formula	symmetry	case	theory	result	experiment
Ge4Ti6Zr	R-3m, No. 166	(0001) surface, film 7.0 angstroms in thickness	DFT (r2SCAN)	work function 4.60 eV	-
9R Li	R-3m	(0001) surface, 7.4 Å film	BLYP	work function 2.93 eV	Li (bcc, Im-3m): work function 2.9 eV (polycrystal, field emission)
EuIn2	Imma, No. 74	-	hybrid DFT (HSE06)	density of states within about 0.4 eV of the Fermi level 0.330 states/eV per atom; spin polarisation near the Fermi level 30.89 %; largest spin moment on one atom 7.036 μB	-
CuMg2Y2	C2/c, No. 15	-	DFT (LDA)	density of states within about 0.4 eV of the Fermi level 0.859 states/eV per atom	-